Simulation summary

the dissociative attachment process e + AsO2I → O⁻ + AsOI in the gas phase was studied in r2SCAN-D4//ωB97X-D3(BJ) (remark: not checked against measurements), where its Eth (thermochemical, 0 K) equals 1.63 eV. the gas-phase dissociative ionization e⁻ + Al(O)Me → AlO + CH3⁺ + 2 e⁻ was studied in B2GP-PLYP-D3(BJ)//ωB97X-D3(BJ) (remark: not checked against measurements), where its Eth (thermochemical, 0 K) equals 13.00 eV. Within CCSD(T)//ωB97X-D3(BJ), the gas-phase ion-pair formation e⁻ + ScH(NHMe)2 → Sc(NHMe)2⁺ + H⁻ + e⁻ (remark: not checked against measurements) is found to have an Eth (thermochemical, 0 K) of 8.06 eV. Within PBE0-D3(BJ)//ωB97X-D3(BJ), the gas-phase dissociative ionization e⁻ + Rh(MeCp)(C4H6) → Rh(C4H6)⁺ + MeCp + 2 e⁻ (ligand: butadiene) (remark: not checked against measurements) is found to have an Eth (thermochemical, 0 K) of 10.48 eV.